Calculated properties

At the B3LYP-D4/C-PCM level, the second transition state for cleavage of the Si-N bond in the silicon nitride cluster model SiF$_{3}$-NHSiH$_{3}$ by aqueous HF$_{2}$⁻ (1 further explicit water, etchant at 1 mol/L, associative path; at this point: Si-O forms and 2 H transfers) shows a Si(central)–N(leaving) bond length of 1.858 angstrom, a modulus of the imaginary frequency ω$_{i}$ of 69 cm-1, a length of the forming Si–O bond of 3.523 angstrom and an attack angle relative to the bond to the leaving group of 84 °.
According to B3LYP-D4/C-PCM, the first intermediate in the aqueous cleavage of the Si-N bond of Si(OH)3-NHSi(OH)3 (a cluster model of silicon nitride) by F⁻ with NH4⁺ (3 further explicit waters, etchant at 1 mol/L, its parts already together, associative path; at this point: adduct) has a Si(central)–N(leaving) bond length of 1.747 angstrom, a Si-F bond length (entering group) of 1.779 angstrom and a new bond–leaving group bond angle of 89 °.